Simulation summary

CsCuMgTe2 (space group I-4m2, no. 119) | r2SCAN+rVV10 | formation energy -0.9 eV per atom